InCu3O2 (R-3m), 10 GPa
functional: r2SCAN
near-Fermi-level density of states (DOS, window half-width ≈ 0.2 eV): 0.115 states/eV per atom